Sr3AsTe2 [P63/mcm]
functional: DFT (PBE)
D_calc: 4.54 g/cm³
formation energy with respect to competing phases: 164 meV atom⁻¹
cohesive energy: 3.47 eV atom⁻¹
electronic DOS g(EF): 0.26 per eV per atom

VF2 [Pbcn]
functional: r²SCAN+U
D_calc: 3.99 g/cm³
formation energy with respect to competing phases: 5 meV atom⁻¹
measured: VF2 (tetragonal, P42/mnm): density 3960 kg/m³, or 3.96 g/cm³

elpasolite K2NaYF6
functional: DFT (r2SCAN)
D_calc: 3.04 g/cm³
formation energy with respect to competing phases: 50 meV atom⁻¹
cohesive energy: 4.77 eV atom⁻¹

Li2AgI3 [P-3m1]
functional: optB86b-vdW
D_calc: 5.13 g/cm³
formation energy with respect to competing phases: 14 meV atom⁻¹

iron monoxide (FeO) [Ama2]
functional: r²SCAN+U
D_calc: 5.04 g/cm³
measured: FeO (Fm-3m): density 6 g/cm³ (300 K)

Rb2NaGdF6 [I4/m]
functional: r²SCAN+rVV10
D_calc: 4.49 g/cm³
formation energy with respect to competing phases: 16 meV atom⁻¹
cohesive energy: 4.81 eV atom⁻¹

cesium trichlorogermanate (CsGeCl3) [P212121]
functional: r²SCAN+rVV10
D_calc: 3.32 g/cm³
cohesive energy: 3.34 eV atom⁻¹
measured: CsGeCl3 (hexagonal): density 3.15 g/cm³ (298 K)

Zr2Ir2In [P4/mbm]
functional: DFT (r2SCAN)
D_calc: 11.94 g/cm³
formation energy with respect to competing phases: 13 meV atom⁻¹
cohesive energy: 6.42 eV atom⁻¹
electronic DOS g(EF): 0.51 per eV per atom

KHgBi [I41md]
functional: DFT (LDA)
D_calc: 7.22 g/cm³
electronic DOS g(EF): 0.286 per eV per atom

Y2Ru2BeB3 [P21]
functional: DFT (r2SCAN)
D_calc: 6.78 g/cm³
cohesive energy: 5.96 eV atom⁻¹
electronic DOS g(EF): 0.65 per eV per atom

FeSnO2F2 [Cmmm]
functional: r²SCAN+U
D_calc: 5.50 g/cm³
formation energy with respect to competing phases: 47 meV atom⁻¹

K2CuO2 [Immm]
functional: DFT (r2SCAN)
D_calc: 3.49 g/cm³
formation energy with respect to competing phases: 107 meV atom⁻¹
cohesive energy: 3.36 eV atom⁻¹

Co21Sn2B6 [Fm-3m]
functional: DFT (r2SCAN)
D_calc: 8.80 g/cm³
formation energy with respect to competing phases: 39 meV atom⁻¹
cohesive energy: 5.01 eV atom⁻¹
electronic DOS g(EF): 0.93 per eV per atom

Fe2Hf3Ta2O13 [C2/m]
functional: DFT (PBE)
D_calc: 7.50 g/cm³
formation energy with respect to competing phases: 98 meV atom⁻¹
cohesive energy: 6.97 eV atom⁻¹

InAlP2 [Pna21]
functional: DFT (r2SCAN)
D_calc: 3.69 g/cm³
formation energy with respect to competing phases: 3 meV atom⁻¹
cohesive energy: 3.75 eV atom⁻¹

W3CrB2 [Fmm2]
functional: DFT (r2SCAN)
D_calc: 14.78 g/cm³
formation energy with respect to competing phases: 78 meV atom⁻¹
cohesive energy: 6.86 eV atom⁻¹
electronic DOS g(EF): 0.63 per eV per atom